Computed values

| Formula | Case | Functional | Remark | E_B(Si 2p3/2) (adsorbate-free surface E_vac = 0, calibrated to one experimental line) [eV] |
|---|---|---|---|---|
| hydroxylated wurtzite ZnO(10-10) bearing terminal OH, bridging OH and H2O at 3.0, 3.0 and 3.0 per nm² respectively | Si atom (in C4H13N2Si; bonded to H and 2 N, and to O of the surface) of the adsorbed product of the step O-H* + SiH(NMe2)3 → O-SiH(NMe2)2* + HNMe2, coverage 0.75 × 10¹⁴ cm⁻² | r²SCAN ΔSCF on r²SCAN+rVV10 geometries | its lab check passed, but had no case like this; the product may have lower forms | 105.73 |